| Formula | Space group | Case | Functional | Remark | Result |
|---|---|---|---|---|---|
| Rb2Tl3AgO2S | No. 25 | - | MS0 | doubtful: the gap is so narrow that the bands may be inverted | hole conductivity effective mass (directional harmonic mean) 0.393 m₀ |
| KGdPdO3 | No. 12 | (100) face, t_film = 6.3 Å | HSE06 | - | ionization potential (IP) 4.16 eV |
| ZrNbGa | No. 139 | (100) face, t_film = 7.6 Å | r²SCAN | - | electronic DOS in a window of about ±0.2 eV centered on the Fermi energy 0.944 states/eV per atom |
| Zr5N5O2 | No. 12 | neutral missing nitrogen atom (5-fold site), cell size N_atoms = 36 | GGA-PBEsol | doubtful: the average over energy may be far from the value at the Fermi level itself, and can even change the other way | electronic DOS in a window of about ±0.4 eV centered on the Fermi energy 0.149 states/eV per atom |
| Fe5Sb4 | No. 87 | (110) face, t_film = 6.5 Å | GGA-PBEsol | - | magnetic moment per atom 1.05 μB per atom |
| PtAgBi2 | No. 164 | (10-10) face, t_film = 7.7 Å | HSE12 | doubtful: it includes the strain energy of another functional's geometry | surface energy σ 0.57 J m-2 |
| TaMo2CN2 | P-6m2 | (11-20) surface, 4.3 Å film | optB88-vdW | doubtful: it includes the strain energy of another functional's geometry | surface energy σ 3.19 J m-2 |
| Ca2Ti3O8 | No. 12 | (110) face, t_film = 5.2 Å | r²SCAN | - | ionization potential (IP) 6.89 eV |
| HfPt3S2Se6 | No. 8 | neutral antisite selenium on the sulfur sublattice (next to 1 Hf and 2 Pt), 24-atom supercell, referenced to the pure elements | r²SCAN+D3(BJ)-ATM | doubtful: it includes the strain energy of another functional's geometry | ΔE_f 0.26 eV |
| CuCd2GaS4 | No. 8 | (010) face, t_film = 7.8 Å | LDA | doubtful: it includes the strain energy of another functional's geometry | surface energy σ 0.46 J m-2 |
| Bi3InS6 | No. 11 | (010) face, t_film = 6.0 Å | GGA-PBEsol | - | ⟨d_NN⟩ 2.547 angstrom; film thickness (nucleus to nucleus) 6.566 angstrom; shortest interatomic distance d_min 2.354 angstrom |
| fergusonite LuNbO4 | No. 15 | (110) face, t_film = 9.3 Å | HSE06 | - | electron affinity χ 1.35 eV |
| Ca2Pt4ZnSn3 | No. 21 | - | GGA-PBEsol | - | electronic DOS in a window of about ±0.4 eV centered on the Fermi energy 0.505 states/eV per atom |
| TiAg2 | No. 191 | (10-11) face, t_film = 4.5 Å | HISS | - | work function 4.13 eV |
| Hf2TiN | No. 71 | (010) face, t_film = 6.1 Å | r²SCAN+SOC | - | work function 3.37 eV |
| MgZnO2 | No. 156 | - | rigid-ion Morse (force field) | - | V/N 11.8 A^3/atom |